Formula & Symmetry & Functional & Result \\
\hline
rhombohedral Sn$_2$ZrSe$_6$ & R$\bar{3}$, rhombohedral & rVV10 & C33 32.59 GPa; C44 6.60 GPa; Voigt-Reuss-Hill Poisson ratio ν$_{VRH}$ 0.332 \\
BaCu2GaS4 & I-42m & PBEsol & C33 66.40 GPa; C44 22.04 GPa; Voigt-Reuss-Hill Poisson ratio ν$_{VRH}$ 0.344; aggregate compressional wave velocity V$_P$ 4.545 km/s; isotropic aggregate V$_S$ 2.216 km/s; θ$_D$ from the mean sound velocity 271.5 K \\
hexagonal Ti$_2$WCu$_6$ & P6/mmm, hexagonal & PBEsol & C33 344.9 GPa; C44 55.49 GPa; Voigt-Reuss-Hill Poisson ratio ν$_{VRH}$ 0.296; aggregate compressional wave velocity V$_P$ 5.518 km/s; isotropic aggregate V$_S$ 2.968 km/s; θ$_D$ from the mean sound velocity 423.0 K \\
rhombohedral Mg$_2$ScWO$_6$ & R3, rhombohedral & PBEsol & C33 260.5 GPa; C44 83.38 GPa; Voigt-Reuss-Hill Poisson ratio ν$_{VRH}$ 0.293; aggregate compressional wave velocity V$_P$ 6.984 km/s; isotropic aggregate V$_S$ 3.780 km/s; θ$_D$ from the mean sound velocity 567.2 K \\
tetragonal NiCuS$_2$ & P$\bar{4}$m2, tetragonal & rVV10 & C33 41.69 GPa; C44 6.06 GPa; Γ-point frequency of the computational cell's topmost phonon branch 286.4 cm^-1; Voigt-Reuss-Hill Poisson ratio ν$_{VRH}$ 0.339 \\
trigonal Ti$_3$Se$_2$Te$_4$ & P$\bar{3}$m1, trigonal & rVV10 & C33 45.58 GPa; C44 15.02 GPa; Voigt-Reuss-Hill Poisson ratio ν$_{VRH}$ 0.257 \\
La2Zn2GeSn & P-6m2 & r²SCAN & C33 105.2 GPa; C44 51.17 GPa; Voigt-Reuss-Hill Poisson ratio ν$_{VRH}$ 0.214; aggregate compressional wave velocity V$_P$ 4.547 km/s; isotropic aggregate V$_S$ 2.742 km/s; θ$_D$ from the mean sound velocity 309.5 K \\
tetragonal Cd$_2$Y$_6$Ga$_3$Si & I4mm, tetragonal & PBEsol & C33 86.31 GPa; C44 48.64 GPa; Voigt-Reuss-Hill Poisson ratio ν$_{VRH}$ 0.321; aggregate compressional wave velocity V$_P$ 4.210 km/s; isotropic aggregate V$_S$ 2.163 km/s; θ$_D$ from the mean sound velocity 254.6 K \\
Cs2NaSbSe4 & I-42m & vdW-DF3-opt1 & C33 39.66 GPa; C44 4.70 GPa; Voigt-Reuss-Hill Poisson ratio ν$_{VRH}$ 0.321; aggregate compressional wave velocity V$_P$ 2.441 km/s; isotropic aggregate V$_S$ 1.253 km/s; θ$_D$ from the mean sound velocity 129.4 K \\
V3W5 & P4/mmm & PBEsol & C33 470.1 GPa; C44 85.45 GPa; Voigt-Reuss-Hill Poisson ratio ν$_{VRH}$ 0.331; aggregate compressional wave velocity V$_P$ 5.229 km/s; isotropic aggregate V$_S$ 2.629 km/s; θ$_D$ from the mean sound velocity 359.4 K \\
rhombohedral Ga$_4$AlAsBi$_4$ & R3m, rhombohedral & PBEsol & C33 85.79 GPa; C44 20.30 GPa; Voigt-Reuss-Hill Poisson ratio ν$_{VRH}$ 0.285; aggregate compressional wave velocity V$_P$ 3.340 km/s; isotropic aggregate V$_S$ 1.830 km/s; θ$_D$ from the mean sound velocity 195.7 K \\
hexagonal LiBaAs & P$\bar{6}$m2, hexagonal & LDA & C33 85.99 GPa; C44 19.84 GPa; Voigt-Reuss-Hill Poisson ratio ν$_{VRH}$ 0.237; aggregate compressional wave velocity V$_P$ 3.985 km/s; isotropic aggregate V$_S$ 2.340 km/s; θ$_D$ from the mean sound velocity 262.4 K \\
tetragonal W$_2$Al & I4/mcm, tetragonal & HSE06 & C33 431.1 GPa; C44 128.6 GPa; Voigt-Reuss-Hill Poisson ratio ν$_{VRH}$ 0.291; aggregate compressional wave velocity V$_P$ 5.430 km/s; isotropic aggregate V$_S$ 2.950 km/s; θ$_D$ from the mean sound velocity 396.0 K \\
trigonal BaMgNa$_2$V$_2$O$_8$ & P$\bar{3}$, trigonal & PBEsol & C33 132.7 GPa; C44 35.34 GPa; Voigt-Reuss-Hill Poisson ratio ν$_{VRH}$ 0.288; aggregate compressional wave velocity V$_P$ 5.574 km/s; isotropic aggregate V$_S$ 3.041 km/s; θ$_D$ from the mean sound velocity 427.0 K \\
tetragonal MoSi$_2$C$_3$ & I$\bar{4}$m2, tetragonal & r²SCAN & C33 382.9 GPa; C44 98.66 GPa; Voigt-Reuss-Hill Poisson ratio ν$_{VRH}$ 0.313; aggregate compressional wave velocity V$_P$ 8.655 km/s; isotropic aggregate V$_S$ 4.516 km/s; θ$_D$ from the mean sound velocity 671.0 K \\
Mg3BN3 & P4/mmm & vdW-DF-cx & C33 269.7 GPa; C44 20.87 GPa; Voigt-Reuss-Hill Poisson ratio ν$_{VRH}$ 0.310 \\
tetragonal SrAuCuGe$_2$ & I$\bar{4}$m2, tetragonal & HSE06 & C33 142.5 GPa; C44 44.58 GPa; Voigt-Reuss-Hill Poisson ratio ν$_{VRH}$ 0.271; aggregate compressional wave velocity V$_P$ 4.036 km/s; isotropic aggregate V$_S$ 2.261 km/s; θ$_D$ from the mean sound velocity 275.4 K \\
rhombohedral NbMoCuAl$_3$ & R3m, rhombohedral & PBEsol & C33 375.0 GPa; C44 117.3 GPa; Voigt-Reuss-Hill Poisson ratio ν$_{VRH}$ 0.215; aggregate compressional wave velocity V$_P$ 7.174 km/s; isotropic aggregate V$_S$ 4.320 km/s; θ$_D$ from the mean sound velocity 585.5 K \\
rhombohedral Nb$_2$WB$_6$ & R$\bar{3}$m, rhombohedral & HSE06 & C33 384.1 GPa; C44 207.4 GPa; Voigt-Reuss-Hill Poisson ratio ν$_{VRH}$ 0.247; aggregate compressional wave velocity V$_P$ 7.963 km/s; isotropic aggregate V$_S$ 4.616 km/s; θ$_D$ from the mean sound velocity 734.2 K \\
hexagonal La$_2$Ni$_3$Ge & P$\bar{6}$m2, hexagonal & PBEsol & C33 116.6 GPa; C44 30.80 GPa; direction-averaged ω$_p$ 2.983 eV; ab-plane unscreened plasma frequency 3.236 eV; Drude plasma frequency for light polarized along c 2.396 eV; direction-averaged ρλ 18.83 10⁻¹⁶ Ω m² \\
tetragonal Ca$_4$PAsO & I4mm, tetragonal & PBEsol & C33 109.8 GPa; C44 39.40 GPa; Voigt-Reuss-Hill Poisson ratio ν$_{VRH}$ 0.215; aggregate compressional wave velocity V$_P$ 6.262 km/s; isotropic aggregate V$_S$ 3.774 km/s; θ$_D$ from the mean sound velocity 445.4 K \\
tetragonal Y$_3$PdAg$_2$ & P4/mmm, tetragonal & HSE06 & C33 92.45 GPa; C44 26.53 GPa; Voigt-Reuss-Hill Poisson ratio ν$_{VRH}$ 0.355; aggregate compressional wave velocity V$_P$ 3.850 km/s; isotropic aggregate V$_S$ 1.824 km/s; θ$_D$ from the mean sound velocity 213.8 K \\
tetragonal Ti$_4$WRu$_3$ & P4/mmm, tetragonal & PBEsol & C33 385.4 GPa; C44 91.94 GPa; Voigt-Reuss-Hill Poisson ratio ν$_{VRH}$ 0.304; aggregate compressional wave velocity V$_P$ 6.103 km/s; isotropic aggregate V$_S$ 3.237 km/s; θ$_D$ from the mean sound velocity 441.8 K \\
rhombohedral PdPt$_2$Sb$_2$ & R$\bar{3}$m, rhombohedral & PBEsol & C33 225.4 GPa; C44 51.77 GPa; Voigt-Reuss-Hill Poisson ratio ν$_{VRH}$ 0.387; aggregate compressional wave velocity V$_P$ 3.899 km/s; isotropic aggregate V$_S$ 1.672 km/s; θ$_D$ from the mean sound velocity 208.9 K \\
rhombohedral ScPt$_2$Zn$_2$Ga$_2$ & R$\bar{3}$m, rhombohedral & PBEsol & C33 212.6 GPa; C44 21.33 GPa; Voigt-Reuss-Hill Poisson ratio ν$_{VRH}$ 0.368; aggregate compressional wave velocity V$_P$ 4.255 km/s; isotropic aggregate V$_S$ 1.944 km/s; θ$_D$ from the mean sound velocity 259.1 K \\
tetragonal Zn$_3$WN$_4$ & I$\bar{4}$2m, tetragonal & PBEsol & C33 218.1 GPa; C44 80.63 GPa; Voigt-Reuss-Hill Poisson ratio ν$_{VRH}$ 0.329; aggregate compressional wave velocity V$_P$ 5.732 km/s; isotropic aggregate V$_S$ 2.892 km/s; θ$_D$ from the mean sound velocity 421.7 K \\
trigonal Sn$_2$Bi$_2$STe$_4$ & P$\bar{3}$m1, trigonal & rVV10 & C33 47.73 GPa; C44 28.77 GPa; Voigt-Reuss-Hill Poisson ratio ν$_{VRH}$ 0.257 \\
La3As2S & P-3m1 & PBEsol & C33 110.1 GPa; C44 62.86 GPa; direction-averaged ω$_p$ 3.565 eV; ab-plane unscreened plasma frequency 3.645 eV; Drude plasma frequency for light polarized along c 3.398 eV; direction-averaged ρλ 24.99 10⁻¹⁶ Ω m² \\
tetragonal BaCdAl & I4/mmm, tetragonal & PBEsol & C33 30.76 GPa; C44 14.88 GPa; Voigt-Reuss-Hill Poisson ratio ν$_{VRH}$ 0.224; aggregate compressional wave velocity V$_P$ 3.028 km/s; isotropic aggregate V$_S$ 1.806 km/s; θ$_D$ from the mean sound velocity 192.5 K \\
trigonal ZrWS$_3$Se & P3m1, trigonal & rVV10 & C33 52.91 GPa; C44 15.74 GPa; Voigt-Reuss-Hill Poisson ratio ν$_{VRH}$ 0.218 \\
InGaAsBi & P-4m2 & HSE06 & C33 76.28 GPa; C44 32.66 GPa; Voigt-Reuss-Hill Poisson ratio ν$_{VRH}$ 0.270; aggregate compressional wave velocity V$_P$ 3.620 km/s; isotropic aggregate V$_S$ 2.032 km/s; θ$_D$ from the mean sound velocity 216.4 K \\
tetragonal SrSn$_2$ & I4$_1$/amd, tetragonal & PBEsol & C33 77.72 GPa; C44 5.98 GPa; direction-averaged ω$_p$ 3.970 eV; ab-plane unscreened plasma frequency 3.747 eV; Drude plasma frequency for light polarized along c 4.383 eV; direction-averaged ρλ 21.44 10⁻¹⁶ Ω m² \\